According to r2SCAN meta-GGA, CaCuAl4As2 (R-3m) has a G-modulus of 31 GPa and an elastic modulus of 81 GPa.
According to r2SCAN meta-GGA, orthorhombic Mg2MnCu3Sb3 (No. 44) has a G-modulus of 43 GPa and an elastic modulus of 109 GPa.
At the r2SCAN meta-GGA level, orthorhombic Ra2PbTiO6 (No. 38) shows a G-modulus of 67 GPa and an elastic modulus of 166 GPa.
At the r2SCAN meta-GGA level, KSr2P (R-3m) shows a G-modulus of 5 GPa and an elastic modulus of 13 GPa.